{"compound": "Zn2Au2Mg2Ca", "space_group": "R-3m, rhombohedral", "method": "r²SCAN", "field gradient Vzz (Ca) [×10²¹ V/m²]": -0.71, "field gradient's asymmetry (Ca)": 0.00, "quadrupole coupling size (Ca) [MHz]": 0.704, "highest NQR line (Ca) [MHz]": 0.151, "field gradient Vzz (Mg) [×10²¹ V/m²]": 0.07, "field gradient's asymmetry (Mg)": 0.00}
{"compound": "RhRuSrSb2", "space_group": "I-4m2, tetragonal", "method": "r²SCAN", "colour CIELAB (L*)": 75, "colour CIELAB (a*)": -1, "colour CIELAB (b*)": 13, "colour CIELAB (C*)": 13}
{"compound": "Cr2Rh3Ir4", "space_group": "C2/m", "method": "r²SCAN", "field gradient Vzz (Cr) [×10²¹ V/m²]": -1.07, "field gradient's asymmetry (Cr)": 0.47, "quadrupole coupling size (Cr) [MHz]": 3.86, "highest NQR line (Cr) [MHz]": 2.00}
{"compound": "Al8CoSc2", "space_group": "P4/mmm, tetragonal", "method": "r²SCAN", "permittivity at 633 nm (ε1)": 6.7, "permittivity at 633 nm (ε2)": 26}
{"compound": "La2Ni2AsP", "space_group": "P-6m2", "method": "r²SCAN", "reflectance (450 nm) [%]": 40, "reflectance (550 nm) [%]": 43, "reflectance (633 nm) [%]": 45, "reflectance (650 nm) [%]": 43}
{"compound": "NbBa2S4", "space_group": "I4/mmm, tetragonal", "method": "r²SCAN+rVV10", "states at the Fermi level per eV per atom of its element (Ba 5d)": 0.075, "states at the Fermi level per eV per atom of its element (Nb 4d)": 1.29, "states at the Fermi level per eV per atom of its element (S 3p)": 0.12}
{"compound": "Sn6Rh7Ca4", "space_group": "Im-3m, cubic", "method": "r²SCAN", "reflectance (450 nm) [%]": 54, "reflectance (550 nm) [%]": 57, "reflectance (633 nm) [%]": 54, "reflectance (650 nm) [%]": 54}
{"compound": "Fe13O15", "space_group": "P-1, triclinic", "method": "HSE06", "theoretical band gap [eV]": 1.93}